{"formula": "B2 Nb2 Ti1 (1 0 1) surface", "sg": "P4/mbm, tetragonal", "case": "11.5 Å thick film", "xc": "PBEsol", "workfunction [eV]": 3.74}
{"formula": "Al4 Fe8 U1", "sg": "C2/m, monoclinic", "case": "neutral Al-on-Fe antisite (Al_Fe) (site 2 of 2), 26-atom supercell, referenced to the pure elements", "xc": "MS0", "remark": "doubtful: it includes the strain energy of another functional's geometry", "formation energy [eV]": -1.64}
{"formula": "Zr4SnPN2", "sg": "P-6m2", "case": "(11-20) surface, 6.7 Å film", "xc": "r2SCAN", "N(E) within ~0.2 eV of EF [states/eV per atom]": 0.536}
{"formula": "Fe1 Rh2 S4", "sg": "I4₁/amd, tetragonal", "case": "Ni dopant on a Fe site (Ni_Fe), site fraction 1/4", "xc": "PBEsol", "cell parameter a [Å]": 6.728, "lattice constant c [Å]": 9.533, "average distance from the dopant site to its 4 nearest neighbors [Å]": 2.151, "volume change per atom [%]": 0.443}
{"formula": "Ba2WO5", "sg": "Pnma", "case": "Ti substituting for W, 1 in 4", "xc": "TM", "remark": "doubtful: it includes the strain energy of another functional's geometry", "ΔE_sub [eV]": 1.43}
{"formula": "ZnTa2O6", "sg": "P42/mnm", "case": "(100) surface, 7.1 Å film", "xc": "HSE06", "mean NN distance [Å]": 1.892, "vertical distance between the film's topmost and bottommost nuclei [Å]": 6.881, "minimum interatomic distance [Å]": 1.829}
{"formula": "C2 Cr1 Nb2 W1 (1 1 0) surface", "sg": "P4mm, tetragonal", "case": "8.9 Å thick film", "xc": "r2SCAN", "N(E) within ~0.2 eV of EF [states/eV per atom]": 0.616}
{"formula": "Hf1 Zn4 Zr1", "sg": "F-43m, cubic", "case": "neutral missing Zr atom (v_Zr), 24-atom supercell, referenced to the pure elements", "xc": "mBEEF", "remark": "doubtful: it includes the strain energy of another functional's geometry", "formation energy [eV]": 1.67}